First-principles data

| Formula | Space group | System | Method | Calculated gap between filled and empty levels [eV] |
|---|---|---|---|---|
| Ba3Mn2WO9 | P-3m1 | - | WC | 0.000 |
| Mg2TeCl2 | R-3m | point defect Sb_Te, 1 in 7 | HSE06+D3(BJ) | 0.000 |
| MgCd5S2Te4 | P3m1 | point defect P_Te (site 3 of 4), 1 in 12 | DD-r2SCANH | 0.000 |
| Ta2S | - | 2D sheet | r2SCAN+SOC | 0.000 |